Calculated properties

Crystal; Space group; Theory; Result; observed
ordered GeSe0.75S0.25; Pm; r2SCAN+D4; "density ρ 4.99 g/cc; E_compound − E_competing phases 22 meV/atom"; -
CoNi7Si8; P-1; DFT (r2SCAN); "density ρ 6.08 g/cc; E_compound − E_competing phases 2 meV/atom; cohesive energy of the solid 5.14 eV per atom; DOS at the Fermi level 0.24 per eV per atom"; -
TlBa2ReO6; P21/c; DFT (r2SCAN); "density ρ 7.63 g/cc; E_compound − E_competing phases -3 meV/atom; cohesive energy of the solid 5.35 eV per atom"; -
In5O5(OH)Cl4; Cmc21; optB86b-vdW; "density ρ 4.78 g/cc; E_compound − E_competing phases 12 meV/atom"; -
ZrRuTe2; Pmna; DFT (r2SCAN); "density ρ 7.05 g/cc; E_compound − E_competing phases 169 meV/atom; cohesive energy of the solid 4.76 eV per atom; DOS at the Fermi level 0.31 per eV per atom"; -
Ho(OH)3; P63/m; DFT (r2SCAN); "density ρ 6.08 g/cc; E_compound − E_competing phases -12 meV/atom"; density 6.02 g/cm³
Sr2La4Cu4O13; Cmmm; DFT (r2SCAN); "density ρ 6.63 g/cc; cohesive energy of the solid 5.58 eV per atom; DOS at the Fermi level 0.075 per eV per atom"; -
ReI3 (rhenium triiodide); P21/m; r2SCAN+rVV10; "density ρ 6.42 g/cc; E_compound − E_competing phases -50 meV/atom; cohesive energy of the solid 3.16 eV per atom"; ReI3 (phase not stated): density 6.37 g/cm³